Relaxed structures from a DFT study of interstitial B at the threading edge (a-type) dislocation in SiC (P63mc)

They can include metastable forms and reference structures, such as a clean host or a free molecule. Learned potentials proposed many of the starting structures, and made any amorphous part.

The defect in the dipole's cell (BC240Si240, charge -3), relaxed in r2SCAN:
481
Lattice="13.9724 -16.1839 0.0157 16.7774 16.1839 -0.0009 0 0 10.0766" pbc="T T T"
Si 7.481 -5.974 0.012
Si 10.498 -5.938 0.011
Si 5.957 -3.43 0.012
Si 3.015 -3.271 0.011
Si 8.901 -3.334 0.027
Si 11.842 -3.196 0.013
Si 14.888 -3.139 0.011
Si 18.022 -3.038 0.016
Si 9.94 -0.524 0.018
Si 12.946 -0.441 0.008
Si 16 -0.377 0.026
Si 23.387 -0.294 0.015
Si 7.655 2.079 0.039
Si 21.187 5.172 0.009
Si 19.656 7.713 0.005
Si 21.203 10.244 0.009
Si 18.178 10.337 0.002
Si 4.818 -0.773 0.073
Si 7.125 -0.818 0.129
Si 19.117 -0.256 0.114
C 14.827 -13.957 1.89
C 13.49 -11.268 1.892
C 16.617 -11.296 1.9
C 10.428 -11.248 1.885
C 8.991 -8.598 1.886
C 12.034 -8.605 1.892
C 15.111 -8.581 1.897
C 18.234 -8.55 1.901
C 21.331 -8.524 1.903
C 7.478 -6.009 1.884
C 10.501 -5.97 1.892
C 13.525 -5.906 1.896
C 16.612 -5.84 1.898
C 19.763 -5.688 1.908
C 22.891 -5.712 1.899
C 5.954 -3.457 1.876
C 8.915 -3.375 1.898
C 3.022 -3.269 1.891
C 11.848 -3.231 1.901
C 14.873 -3.168 1.902
C 24.639 -3.075 1.896
C 17.992 -3.047 1.909
C 21.388 -2.808 1.899
C 7.32 -0.787 1.931
C 4.674 -0.68 1.917
C 10.037 -0.552 1.888
C 1.838 -0.493 1.873
C 12.95 -0.458 1.89
C 15.92 -0.397 1.904
C 26.582 -0.414 1.89
C 29.609 -0.445 1.891
C 23.574 -0.318 1.881
C 18.849 -0.154 1.908
C 4.05 2.123 1.871
C 7.508 2.057 1.915
C 10.791 2.224 1.876
C 13.881 2.301 1.883
C 25.519 2.312 1.871
C 28.519 2.254 1.884
C 16.849 2.4 1.875
C 19.767 2.503 1.867
C 22.6 2.455 1.869
C 5.812 4.817 1.887
C 8.977 4.893 1.895
C 12.106 4.983 1.887
C 15.163 5.036 1.884
C 24.19 5.014 1.878
C 18.174 5.079 1.88
C 21.186 5.109 1.879
C 22.72 7.639 1.881
C 10.466 7.688 1.887
C 13.568 7.698 1.884
C 16.621 7.703 1.884
C 19.656 7.679 1.882
C 21.2 10.215 1.882
C 18.181 10.321 1.885
C 12.062 10.387 1.881
C 15.146 10.369 1.883
C 16.824 13.025 1.885
C 13.777 13.057 1.883
Si 13.211 -14.857 2.521
Si 11.92 -12.158 2.52
Si 15.013 -12.176 2.519
Si 10.496 -9.489 2.523
Si 13.562 -9.489 2.523
Si 16.669 -9.48 2.521
Si 19.789 -9.508 2.522
Si 8.994 -6.858 2.528
Si 5.946 -6.823 2.527
Si 12.025 -6.837 2.527
Si 15.09 -6.78 2.524
Si 18.215 -6.69 2.523
Si 21.321 -6.651 2.523
Si 7.453 -4.283 2.532
Si 4.457 -4.242 2.53
Si 10.418 -4.215 2.537
Si 13.402 -4.118 2.528
Si 16.497 -4.028 2.528
Si 26.148 -4.012 2.525
Si 22.959 -3.859 2.524
Si 19.712 -3.771 2.536
Si 3.199 -1.502 2.538
Si 11.559 -1.439 2.527
Si 14.523 -1.374 2.525
Si 24.976 -1.304 2.515
Si 28.035 -1.349 2.522
Si 17.6 -1.244 2.53
Si 21.839 -0.904 2.521
Si 5.557 1.001 2.507
Si 9.322 1.175 2.515
Si 2.342 1.264 2.506
Si 12.444 1.319 2.515
Si 15.47 1.385 2.518
Si 23.972 1.45 2.502
Si 26.943 1.357 2.517
Si 18.381 1.503 2.506
Si 21.153 1.457 2.509
Si 4.195 3.926 2.499
Si 7.42 3.876 2.524
Si 10.593 4.02 2.507
Si 13.683 4.087 2.514
Si 16.701 4.146 2.516
Si 25.654 4.073 2.515
Si 19.7 4.221 2.517
Si 22.654 4.18 2.516
Si 8.925 6.724 2.512
Si 12.033 6.782 2.512
Si 15.104 6.802 2.517
Si 18.14 6.817 2.52
Si 21.183 6.824 2.524
Si 24.228 6.751 2.521
Si 19.672 9.407 2.525
Si 10.473 9.513 2.51
Si 13.591 9.48 2.513
Si 16.648 9.459 2.519
Si 15.268 12.14 2.515
Si 18.276 12.074 2.523
Si 17.077 14.803 2.513
Si 5.994 -1.737 2.554
Si 8.734 -1.625 2.557
C 13.232 -14.865 4.419
C 11.935 -12.167 4.416
C 15.022 -12.176 4.419
C 10.501 -9.501 4.414
C 13.568 -9.495 4.419
C 16.671 -9.478 4.423
C 19.79 -9.516 4.429
C 8.993 -6.874 4.412
C 12.023 -6.852 4.419
C 5.944 -6.834 4.407
C 15.086 -6.788 4.425
C 18.218 -6.697 4.43
C 21.326 -6.662 4.431
C 4.462 -4.256 4.399
C 7.452 -4.314 4.404
C 10.413 -4.245 4.418
C 13.386 -4.139 4.422
C 16.481 -4.043 4.432
C 26.172 -4.018 4.427
C 22.98 -3.898 4.437
C 19.728 -3.781 4.44
C 6.014 -1.776 4.371
C 8.761 -1.701 4.423
C 3.226 -1.533 4.408
C 11.545 -1.477 4.417
C 14.492 -1.4 4.421
C 28.072 -1.363 4.418
C 17.531 -1.285 4.429
C 25.014 -1.315 4.41
C 21.888 -1.091 4.441
C 5.369 1.054 4.386
C 9.429 1.199 4.393
C 2.325 1.27 4.412
C 12.433 1.308 4.417
C 26.974 1.345 4.412
C 15.425 1.372 4.419
C 23.997 1.422 4.397
C 21.125 1.54 4.418
C 18.309 1.559 4.413
C 7.408 3.838 4.411
C 4.185 3.94 4.405
C 10.592 4.021 4.409
C 13.667 4.078 4.414
C 25.664 4.058 4.41
C 16.679 4.151 4.414
C 19.678 4.249 4.397
C 22.658 4.176 4.397
C 8.921 6.713 4.414
C 24.229 6.743 4.408
C 12.032 6.779 4.412
C 15.098 6.801 4.411
C 18.132 6.822 4.406
C 21.182 6.822 4.402
C 19.673 9.402 4.404
C 10.48 9.5 4.415
C 13.599 9.476 4.411
C 16.652 9.455 4.407
C 15.289 12.13 4.407
C 18.289 12.06 4.403
C 17.112 14.785 4.407
B 20.811 0.01 4.65
Si 14.837 -13.966 5.04
Si 10.436 -11.259 5.041
Si 13.505 -11.275 5.039
Si 16.631 -11.302 5.033
Si 8.99 -8.604 5.044
Si 12.036 -8.611 5.043
Si 15.115 -8.586 5.04
Si 18.241 -8.566 5.038
Si 21.33 -8.548 5.038
Si 7.474 -6.013 5.049
Si 10.491 -5.976 5.049
Si 13.515 -5.912 5.045
Si 16.606 -5.842 5.044
Si 19.761 -5.704 5.038
Si 22.904 -5.738 5.041
Si 3.052 -3.274 5.037
Si 11.817 -3.242 5.045
Si 14.841 -3.17 5.044
Si 24.663 -3.075 5.042
Si 17.967 -3.03 5.05
Si 21.43 -2.88 5.044
Si 4.779 -0.67 5.005
Si 9.981 -0.565 5.048
Si 12.904 -0.471 5.048
Si 29.66 -0.454 5.048
Si 15.896 -0.406 5.046
Si 26.619 -0.425 5.039
Si 23.573 -0.327 5.016
Si 18.844 -0.133 5.047
Si 7.574 1.64 5.046
Si 4.02 2.12 5.009
Si 10.81 2.215 5.02
Si 28.539 2.242 5.041
Si 13.867 2.277 5.04
Si 25.526 2.29 5.04
Si 22.601 2.429 5.023
Si 19.712 2.525 5.033
Si 5.837 4.766 5.016
Si 8.943 4.827 5.014
Si 12.09 4.968 5.029
Si 15.148 5.023 5.038
Si 24.19 5.003 5.038
Si 18.156 5.081 5.039
Si 21.18 5.096 5.033
Si 22.717 7.633 5.043
Si 10.461 7.662 5.026
Si 13.566 7.69 5.033
Si 16.619 7.7 5.037
Si 19.657 7.676 5.04
Si 21.208 10.22 5.044
Si 18.193 10.317 5.037
Si 12.071 10.379 5.03
Si 15.158 10.364 5.034
Si 16.857 13.019 5.033
Si 13.809 13.052 5.028
Si 5.975 -3.442 5.053
Si 8.891 -3.388 5.057
Si 7.332 -0.767 5.113
Si 1.911 -0.5 5.05
Si 16.817 2.384 5.055
C 14.846 -13.962 6.935
C 13.496 -11.266 6.93
C 16.618 -11.299 6.929
C 10.434 -11.246 6.926
C 8.998 -8.584 6.925
C 12.033 -8.595 6.93
C 15.111 -8.581 6.934
C 18.234 -8.569 6.939
C 21.331 -8.541 6.939
C 7.48 -6.001 6.924
C 10.487 -5.949 6.931
C 13.515 -5.897 6.935
C 16.61 -5.845 6.942
C 19.752 -5.721 6.941
C 22.88 -5.719 6.944
C 5.941 -3.503 6.914
C 3.033 -3.287 6.909
C 8.856 -3.35 6.929
C 11.807 -3.221 6.931
C 14.852 -3.165 6.937
C 17.987 -3.066 6.948
C 24.612 -3.061 6.939
C 21.318 -2.841 6.949
C 5.098 -0.797 6.898
C 9.799 -0.553 6.942
C 2.022 -0.51 6.935
C 12.859 -0.466 6.936
C 29.678 -0.452 6.936
C 15.88 -0.408 6.934
C 26.611 -0.419 6.928
C 23.57 -0.332 6.902
C 4.072 2.118 6.923
C 7.59 2.051 6.942
C 10.809 2.23 6.925
C 28.535 2.25 6.929
C 13.879 2.296 6.932
C 25.52 2.302 6.924
C 16.86 2.361 6.94
C 22.624 2.523 6.89
C 19.745 2.559 6.904
C 5.827 4.79 6.923
C 8.99 4.891 6.916
C 12.11 4.989 6.922
C 15.166 5.032 6.926
C 24.201 5.043 6.917
C 18.165 5.103 6.919
C 21.183 5.157 6.903
C 10.467 7.686 6.923
C 13.569 7.705 6.924
C 16.618 7.717 6.921
C 19.65 7.699 6.916
C 22.722 7.662 6.919
C 21.195 10.217 6.918
C 18.183 10.329 6.918
C 12.057 10.397 6.925
C 15.15 10.38 6.922
C 16.847 13.029 6.918
C 13.785 13.063 6.918
C 6.742 -0.855 6.975
C 18.852 -0.301 6.951
Si 22.32 0.825 7.543
Si 5.85 2.899 7.54
Si 9.112 3.064 7.537
Si 7.386 5.763 7.543
Si 10.512 5.853 7.545
Si 12.02 8.594 7.55
Si 13.638 11.283 7.55
Si 15.386 13.959 7.549
Si 16.512 -13.108 7.561
Si 13.349 -13.044 7.562
Si 11.985 -10.364 7.561
Si 15.079 -10.384 7.559
Si 18.232 -10.435 7.556
Si 8.956 -10.318 7.562
Si 7.484 -7.711 7.566
Si 10.514 -7.7 7.566
Si 13.562 -7.685 7.563
Si 16.66 -7.665 7.561
Si 19.777 -7.6 7.559
Si 22.873 -7.581 7.562
Si 5.953 -5.174 7.568
Si 8.955 -5.085 7.573
Si 11.959 -4.999 7.565
Si 15.017 -4.959 7.564
Si 18.127 -4.873 7.563
Si 24.492 -4.86 7.561
Si 21.309 -4.745 7.563
Si 4.574 -2.49 7.552
Si 7.318 -2.532 7.586
Si 10.229 -2.324 7.567
Si 13.244 -2.252 7.563
Si 16.313 -2.187 7.567
Si 26.264 -2.191 7.561
Si 23.084 -2.074 7.561
Si 19.467 -2.033 7.576
Si 3.75 0.335 7.561
Si 8.047 0.308 7.607
Si 0.56 0.448 7.554
Si 11.218 0.449 7.565
Si 14.28 0.512 7.568
Si 25.17 0.539 7.558
Si 28.215 0.481 7.563
Si 17.271 0.586 7.591
Si 20.078 0.866 7.57
Si 12.28 3.19 7.555
Si 27.07 3.175 7.56
Si 15.322 3.251 7.568
Si 24.12 3.31 7.556
Si 18.254 3.368 7.568
Si 21.191 3.459 7.554
Si 13.614 5.914 7.554
Si 22.711 5.948 7.562
Si 16.647 5.963 7.559
Si 19.661 5.981 7.561
Si 21.189 8.509 7.562
Si 15.102 8.607 7.554
Si 18.146 8.586 7.558
Si 19.729 11.159 7.559
Si 16.708 11.26 7.554
Si 18.426 13.903 7.554
C 8.947 -10.312 9.445
C 7.487 -7.7 9.447
C 5.957 -5.151 9.445
C 4.523 -2.484 9.437
C 3.561 0.369 9.435
C 11.338 0.475 9.449
C 25.057 0.554 9.448
C 22.045 0.833 9.437
C 20.403 0.863 9.448
C 12.323 3.215 9.45
C 27.038 3.188 9.445
C 15.362 3.276 9.449
C 24.095 3.316 9.429
C 18.302 3.376 9.437
C 21.203 3.508 9.421
C 13.631 5.931 9.449
C 16.662 5.971 9.445
C 19.667 6.001 9.44
C 22.717 5.966 9.439
C 21.194 8.52 9.445
C 12.022 8.606 9.449
C 15.102 8.616 9.448
C 18.143 8.594 9.446
C 19.714 11.163 9.449
C 13.623 11.292 9.447
C 16.691 11.27 9.448
C 18.375 13.914 9.447
C 15.339 13.968 9.445
C 14.437 -15.723 9.455
C 16.472 -13.091 9.461
C 13.313 -13.033 9.455
C 11.972 -10.357 9.453
C 15.064 -10.374 9.461
C 18.223 -10.426 9.466
C 10.517 -7.698 9.454
C 13.563 -7.676 9.46
C 16.661 -7.658 9.464
C 19.774 -7.587 9.469
C 22.875 -7.569 9.468
C 8.978 -5.084 9.457
C 11.979 -4.989 9.461
C 15.035 -4.948 9.463
C 18.14 -4.866 9.467
C 24.482 -4.853 9.462
C 21.312 -4.747 9.474
C 7.402 -2.525 9.456
C 10.294 -2.309 9.459
C 13.301 -2.238 9.461
C 16.372 -2.176 9.47
C 26.221 -2.183 9.461
C 19.558 -2.053 9.494
C 23.042 -2.077 9.464
C 8.297 0.364 9.462
C 14.374 0.535 9.457
C 28.138 0.492 9.454
C 17.414 0.62 9.461
C 5.833 2.881 9.453
C 9.157 3.104 9.456
C 7.386 5.78 9.454
C 10.529 5.877 9.452
Si 14.811 -13.955 10.078
Si 13.48 -11.259 10.079
Si 16.606 -11.296 10.079
Si 10.417 -11.235 10.078
Si 8.991 -8.573 10.083
Si 12.03 -8.586 10.082
Si 15.108 -8.573 10.08
Si 18.232 -8.565 10.079
Si 21.33 -8.537 10.081
Si 13.526 -5.881 10.083
Si 16.618 -5.83 10.08
Si 19.75 -5.72 10.084
Si 22.878 -5.718 10.077
Si 24.584 -3.048 10.078
Si 21.309 -2.868 10.079
Si 1.915 -0.492 10.067
Si 26.523 -0.403 10.08
Si 29.609 -0.438 10.082
Si 4.035 2.115 10.069
Si 10.85 2.243 10.07
Si 13.931 2.309 10.076
Si 25.472 2.317 10.07
Si 28.494 2.26 10.076
Si 16.925 2.373 10.081
Si 19.82 2.54 10.082
Si 22.568 2.514 10.079
Si 5.827 4.786 10.065
Si 9.006 4.905 10.074
Si 12.128 4.996 10.071
Si 15.187 5.039 10.076
Si 24.183 5.043 10.078
Si 18.19 5.101 10.081
Si 10.472 7.692 10.067
Si 13.573 7.71 10.071
Si 16.625 7.719 10.077
Si 22.725 7.675 10.082
Si 12.049 10.405 10.065
Si 15.142 10.387 10.072
Si 16.82 13.043 10.075
Si 13.756 13.076 10.069

The defect in the dipole's cell (BC240Si240, charge +1), relaxed in r2SCAN:
481
Lattice="13.9724 -16.1839 0.0157 16.7774 16.1839 -0.0009 0 0 10.0766" pbc="T T T"
Si 13.53 -5.886 0.01
Si 16.621 -5.836 0.011
Si 3.01 -3.27 0.004
Si 8.903 -3.33 0.011
Si 11.851 -3.199 0.015
Si 14.895 -3.146 0.021
Si 18.034 -3.046 0.026
Si 9.947 -0.523 0.015
Si 12.963 -0.446 0.022
Si 16.023 -0.389 0.05
Si 4.049 2.111 0.01
Si 7.651 2.099 0.028
Si 10.853 2.241 0.015
Si 13.939 2.308 0.023
Si 16.945 2.382 0.027
Si 19.838 2.58 0.014
Si 9.011 4.912 0.006
Si 12.133 4.994 0.01
Si 15.189 5.045 0.013
Si 13.575 7.711 0.002
Si 16.621 7.73 0.003
Si 4.808 -0.772 0.076
Si 7.113 -0.801 0.114
Si 19.225 -0.259 0.159
C 5.959 -3.472 1.849
C 23.481 -0.314 1.844
C 14.84 -13.965 1.895
C 10.422 -11.256 1.879
C 13.492 -11.276 1.893
C 16.627 -11.309 1.907
C 8.998 -8.595 1.877
C 12.036 -8.607 1.89
C 15.116 -8.587 1.901
C 18.235 -8.56 1.908
C 21.334 -8.539 1.909
C 7.486 -6.008 1.874
C 10.504 -5.963 1.887
C 13.53 -5.904 1.9
C 16.62 -5.838 1.906
C 22.907 -5.776 1.892
C 19.765 -5.72 1.91
C 8.908 -3.363 1.887
C 3.023 -3.264 1.886
C 11.853 -3.223 1.904
C 14.888 -3.161 1.915
C 24.626 -3.082 1.891
C 18.024 -3.034 1.928
C 21.42 -2.982 1.855
C 7.297 -0.755 1.94
C 4.677 -0.68 1.926
C 1.838 -0.492 1.871
C 10.036 -0.543 1.894
C 12.977 -0.455 1.908
C 16 -0.389 1.934
C 26.549 -0.412 1.876
C 29.595 -0.443 1.888
C 4.105 2.099 1.896
C 7.507 2.06 1.908
C 10.783 2.214 1.905
C 28.501 2.25 1.882
C 13.898 2.297 1.908
C 25.454 2.298 1.863
C 16.889 2.4 1.9
C 22.503 2.497 1.869
C 19.824 2.59 1.885
C 5.82 4.818 1.895
C 8.979 4.887 1.906
C 12.108 4.971 1.902
C 15.163 5.035 1.898
C 24.195 5.031 1.859
C 18.152 5.114 1.877
C 21.183 5.157 1.867
C 10.474 7.666 1.893
C 13.566 7.696 1.891
C 16.611 7.719 1.886
C 19.649 7.698 1.877
C 22.727 7.654 1.871
C 21.201 10.217 1.872
C 18.177 10.332 1.882
C 12.06 10.382 1.883
C 15.14 10.377 1.884
C 16.82 13.033 1.883
C 13.77 13.062 1.879
C 19.087 -0.141 2.107
Si 13.206 -14.858 2.519
Si 11.916 -12.161 2.516
Si 15.016 -12.182 2.52
Si 10.497 -9.494 2.518
Si 13.563 -9.494 2.524
Si 16.669 -9.491 2.527
Si 19.788 -9.509 2.527
Si 9 -6.859 2.521
Si 5.95 -6.815 2.519
Si 12.028 -6.839 2.526
Si 15.093 -6.785 2.53
Si 18.211 -6.711 2.529
Si 21.325 -6.685 2.529
Si 7.456 -4.293 2.516
Si 4.451 -4.249 2.514
Si 10.421 -4.212 2.526
Si 13.409 -4.118 2.534
Si 16.505 -4.031 2.541
Si 23.005 -3.986 2.528
Si 26.156 -4.016 2.525
Si 19.712 -3.852 2.541
Si 5.978 -1.772 2.512
Si 8.727 -1.619 2.526
Si 3.193 -1.503 2.532
Si 11.571 -1.437 2.533
Si 14.559 -1.373 2.546
Si 22.115 -1.386 2.504
Si 24.968 -1.303 2.508
Si 28.02 -1.347 2.519
Si 5.719 0.974 2.473
Si 9.288 1.176 2.513
Si 2.37 1.257 2.502
Si 12.447 1.32 2.531
Si 15.494 1.394 2.547
Si 26.909 1.362 2.509
Si 23.872 1.47 2.508
Si 4.209 3.915 2.501
Si 7.421 3.895 2.505
Si 10.595 4.017 2.52
Si 13.687 4.087 2.531
Si 25.641 4.071 2.505
Si 16.703 4.166 2.535
Si 22.658 4.249 2.507
Si 19.681 4.316 2.518
Si 8.93 6.72 2.519
Si 12.04 6.772 2.523
Si 15.104 6.81 2.526
Si 18.129 6.849 2.522
Si 24.233 6.767 2.512
Si 21.183 6.863 2.516
Si 19.666 9.42 2.52
Si 10.493 9.479 2.514
Si 13.594 9.48 2.517
Si 16.643 9.472 2.52
Si 15.265 12.146 2.514
Si 18.271 12.081 2.519
Si 17.068 14.806 2.511
Si 17.65 -1.249 2.595
Si 18.447 1.599 2.564
B 21.151 2.195 2.564
Si 20.53 -0.014 3.875
C 21.101 1.753 4.096
C 5.955 -1.862 4.328
C 21.937 -1.234 4.295
C 13.255 -14.865 4.418
C 11.937 -12.171 4.412
C 15.034 -12.186 4.42
C 10.503 -9.505 4.409
C 13.571 -9.502 4.419
C 16.676 -9.493 4.429
C 19.791 -9.519 4.436
C 9.001 -6.875 4.404
C 12.026 -6.853 4.417
C 5.945 -6.829 4.398
C 15.088 -6.795 4.429
C 18.215 -6.712 4.435
C 21.326 -6.682 4.436
C 4.444 -4.278 4.386
C 7.454 -4.326 4.391
C 10.414 -4.241 4.408
C 13.384 -4.138 4.428
C 16.481 -4.05 4.444
C 26.168 -4.02 4.425
C 22.98 -3.949 4.438
C 19.723 -3.811 4.441
C 8.748 -1.698 4.405
C 3.234 -1.526 4.406
C 11.514 -1.466 4.426
C 14.467 -1.4 4.439
C 28.066 -1.36 4.412
C 24.99 -1.316 4.397
C 5.659 1.056 4.418
C 9.255 1.177 4.431
C 2.407 1.26 4.413
C 12.378 1.309 4.436
C 26.964 1.346 4.402
C 15.402 1.373 4.446
C 23.962 1.419 4.384
C 4.213 3.925 4.411
C 7.41 3.87 4.419
C 10.577 4.007 4.424
C 13.659 4.074 4.431
C 25.655 4.057 4.4
C 16.667 4.162 4.432
C 22.659 4.211 4.384
C 19.657 4.297 4.397
C 8.922 6.71 4.421
C 12.031 6.765 4.422
C 15.094 6.803 4.42
C 18.12 6.84 4.406
C 21.178 6.843 4.393
C 24.232 6.753 4.398
C 19.663 9.405 4.397
C 10.487 9.481 4.418
C 13.597 9.475 4.414
C 16.647 9.465 4.407
C 15.287 12.136 4.406
C 18.288 12.069 4.399
C 17.118 14.79 4.406
C 17.471 -1.302 4.468
C 18.279 1.593 4.455
Si 14.876 -13.97 5.042
Si 10.437 -11.263 5.035
Si 13.508 -11.283 5.04
Si 16.635 -11.315 5.04
Si 8.997 -8.606 5.038
Si 12.038 -8.618 5.042
Si 15.115 -8.597 5.045
Si 18.234 -8.575 5.047
Si 21.331 -8.554 5.049
Si 7.48 -6.029 5.041
Si 10.495 -5.982 5.044
Si 13.515 -5.919 5.049
Si 22.912 -5.778 5.05
Si 19.755 -5.74 5.047
Si 5.953 -3.519 5.046
Si 3.049 -3.28 5.033
Si 11.815 -3.242 5.05
Si 24.662 -3.089 5.041
Si 21.411 -2.965 5.045
Si 4.789 -0.7 5.002
Si 29.662 -0.451 5.046
Si 26.616 -0.421 5.033
Si 23.561 -0.319 5.003
Si 7.494 2.016 5.044
Si 4.108 2.112 5.022
Si 10.745 2.208 5.05
Si 28.548 2.242 5.036
Si 25.517 2.293 5.029
Si 22.577 2.456 4.969
Si 19.705 2.573 5.008
Si 5.818 4.804 5.033
Si 8.966 4.863 5.033
Si 12.089 4.96 5.045
Si 24.194 5.019 5.032
Si 21.176 5.126 5.028
Si 22.72 7.64 5.035
Si 10.471 7.655 5.036
Si 13.564 7.69 5.041
Si 16.611 7.714 5.042
Si 19.649 7.686 5.037
Si 21.199 10.202 5.038
Si 18.189 10.324 5.036
Si 12.074 10.374 5.034
Si 15.155 10.369 5.036
Si 16.855 13.023 5.033
Si 13.809 13.055 5.028
Si 16.603 -5.856 5.053
Si 8.894 -3.42 5.051
Si 14.837 -3.177 5.058
Si 17.958 -3.053 5.076
Si 7.264 -1.019 5.1
Si 9.952 -0.562 5.071
Si 1.916 -0.501 5.054
Si 12.88 -0.471 5.064
Si 15.846 -0.403 5.082
Si 18.675 -0.114 5.137
Si 13.831 2.283 5.064
Si 16.778 2.411 5.092
Si 15.137 5.033 5.054
Si 18.139 5.111 5.052
C 22.605 2.527 6.841
C 14.862 -13.967 6.937
C 10.433 -11.251 6.921
C 13.5 -11.272 6.929
C 16.626 -11.307 6.935
C 9.002 -8.582 6.918
C 12.037 -8.599 6.928
C 15.114 -8.587 6.938
C 18.233 -8.575 6.946
C 21.332 -8.547 6.947
C 7.485 -5.998 6.914
C 10.494 -5.948 6.926
C 13.52 -5.899 6.938
C 19.75 -5.738 6.944
C 22.884 -5.739 6.946
C 5.954 -3.497 6.907
C 3.041 -3.279 6.903
C 8.87 -3.349 6.917
C 11.813 -3.219 6.934
C 14.857 -3.166 6.948
C 24.605 -3.068 6.933
C 21.313 -2.855 6.941
C 5.13 -0.783 6.876
C 6.769 -0.805 6.891
C 2.037 -0.508 6.936
C 9.801 -0.547 6.949
C 29.68 -0.451 6.933
C 26.602 -0.423 6.919
C 23.542 -0.343 6.878
C 4.106 2.116 6.926
C 7.583 2.092 6.941
C 10.792 2.23 6.946
C 28.535 2.246 6.925
C 25.508 2.299 6.911
C 19.754 2.563 6.88
C 5.829 4.798 6.934
C 8.993 4.901 6.929
C 12.109 4.984 6.938
C 15.163 5.031 6.942
C 24.199 5.048 6.909
C 18.159 5.112 6.927
C 21.18 5.174 6.893
C 10.471 7.681 6.931
C 13.568 7.703 6.931
C 16.615 7.724 6.924
C 19.647 7.71 6.912
C 22.724 7.671 6.91
C 21.197 10.224 6.911
C 18.183 10.338 6.915
C 12.058 10.394 6.926
C 15.149 10.383 6.923
C 16.85 13.033 6.916
C 13.784 13.064 6.916
C 16.613 -5.848 6.95
C 17.996 -3.071 6.968
C 12.86 -0.463 6.951
C 15.89 -0.405 6.972
C 18.874 -0.303 6.974
C 13.872 2.295 6.956
C 16.859 2.357 6.977
Si 4.579 -2.491 7.546
Si 23.08 -2.088 7.543
Si 25.164 0.537 7.539
Si 22.318 0.841 7.518
Si 24.109 3.314 7.531
Si 21.192 3.479 7.532
Si 15.386 13.96 7.548
Si 16.52 -13.11 7.567
Si 13.354 -13.049 7.561
Si 11.986 -10.37 7.559
Si 15.079 -10.39 7.564
Si 18.227 -10.432 7.568
Si 8.959 -10.317 7.555
Si 7.489 -7.711 7.559
Si 10.519 -7.704 7.562
Si 13.564 -7.691 7.565
Si 16.659 -7.671 7.569
Si 19.775 -7.614 7.567
Si 5.958 -5.18 7.562
Si 8.962 -5.094 7.568
Si 11.965 -5.005 7.567
Si 15.019 -4.966 7.572
Si 18.13 -4.887 7.574
Si 24.495 -4.87 7.559
Si 21.312 -4.783 7.555
Si 7.341 -2.544 7.571
Si 10.244 -2.329 7.57
Si 13.25 -2.255 7.574
Si 16.316 -2.195 7.587
Si 26.264 -2.195 7.554
Si 19.485 -2.05 7.586
Si 3.757 0.342 7.566
Si 8.086 0.338 7.591
Si 0.563 0.447 7.555
Si 11.227 0.453 7.581
Si 14.281 0.515 7.594
Si 28.214 0.48 7.558
Si 17.282 0.588 7.644
Si 20.091 0.884 7.575
Si 5.838 2.927 7.572
Si 9.124 3.092 7.565
Si 12.276 3.192 7.575
Si 27.066 3.172 7.554
Si 15.316 3.258 7.595
Si 18.259 3.379 7.568
Si 7.387 5.772 7.556
Si 10.52 5.858 7.56
Si 13.614 5.917 7.568
Si 16.641 5.973 7.568
Si 19.658 5.997 7.559
Si 22.713 5.96 7.553
Si 21.189 8.513 7.557
Si 8.905 8.588 7.553
Si 12.023 8.593 7.556
Si 15.1 8.612 7.559
Si 18.143 8.595 7.557
Si 19.729 11.161 7.555
Si 13.639 11.284 7.55
Si 16.707 11.264 7.554
Si 18.426 13.903 7.553
C 8.95 -10.31 9.436
C 7.493 -7.694 9.438
C 10.522 -7.695 9.449
C 5.962 -5.149 9.433
C 8.981 -5.076 9.449
C 4.523 -2.476 9.428
C 7.401 -2.501 9.436
C 23.032 -2.088 9.448
C 3.567 0.371 9.434
C 8.288 0.379 9.447
C 25.038 0.545 9.429
C 28.128 0.488 9.448
C 22.054 0.863 9.416
C 27.027 3.181 9.44
C 24.082 3.32 9.412
C 18.31 3.383 9.441
C 21.201 3.536 9.395
C 19.662 6.016 9.436
C 22.719 5.979 9.428
C 21.194 8.526 9.438
C 18.138 8.603 9.444
C 19.715 11.168 9.444
C 13.619 11.293 9.447
C 16.688 11.275 9.447
C 18.374 13.915 9.443
C 15.335 13.969 9.442
C 14.435 -15.724 9.454
C 16.489 -13.1 9.47
C 13.314 -13.039 9.456
C 11.972 -10.362 9.452
C 15.069 -10.381 9.465
C 18.227 -10.429 9.474
C 13.567 -7.679 9.462
C 16.665 -7.661 9.471
C 19.776 -7.599 9.475
C 22.88 -7.588 9.471
C 11.984 -4.986 9.462
C 15.041 -4.949 9.471
C 18.149 -4.869 9.479
C 24.48 -4.862 9.46
C 21.317 -4.784 9.457
C 10.299 -2.303 9.458
C 13.31 -2.237 9.471
C 16.386 -2.181 9.488
C 26.213 -2.188 9.455
C 19.589 -2.059 9.521
C 11.346 0.476 9.462
C 14.396 0.531 9.483
C 17.468 0.6 9.539
C 20.426 0.89 9.461
C 5.842 2.889 9.469
C 9.16 3.11 9.473
C 12.325 3.208 9.472
C 15.372 3.272 9.475
C 7.389 5.778 9.463
C 10.534 5.871 9.464
C 13.631 5.927 9.462
C 16.656 5.978 9.451
C 12.022 8.603 9.454
C 15.097 8.62 9.451
Si 21.332 -2.934 10.037
Si 23.367 -0.288 10.038
Si 14.813 -13.961 10.082
Si 13.48 -11.264 10.08
Si 16.609 -11.302 10.086
Si 10.415 -11.239 10.072
Si 8.996 -8.571 10.075
Si 12.032 -8.59 10.08
Si 15.109 -8.579 10.084
Si 18.231 -8.572 10.086
Si 21.333 -8.544 10.087
Si 7.486 -5.974 10.079
Si 10.503 -5.938 10.083
Si 19.751 -5.743 10.083
Si 22.89 -5.749 10.067
Si 5.955 -3.433 10.064
Si 24.586 -3.059 10.063
Si 1.907 -0.495 10.065
Si 26.512 -0.406 10.062
Si 29.601 -0.44 10.078
Si 25.453 2.315 10.057
Si 28.486 2.256 10.073
Si 22.552 2.545 10.068
Si 5.829 4.795 10.072
Si 18.186 5.12 10.077
Si 24.185 5.053 10.059
Si 21.187 5.2 10.072
Si 10.481 7.684 10.073
Si 19.652 7.728 10.078
Si 22.729 7.686 10.073
Si 21.202 10.246 10.077
Si 18.174 10.344 10.077
Si 12.053 10.4 10.066
Si 15.14 10.391 10.073
Si 16.815 13.045 10.073
Si 13.754 13.075 10.065
